First-principles data

low quartz (SiO2), S_O-Al_Si complex, charge 0, spin 1/2, about C1 symmetry, nucleus: S with 1 Si at 2.12 Å and 1 Al at 2.33 Å, part of the defect and with the most spin | DD-PBE0 on HSE06 geometries (remark: the isotropic part lacks core polarization) | A_iso(³³S): 27.4 MHz | dipolar part T of the ³³S hyperfine tensor (A∥ = A_iso + 2T): 84.8 MHz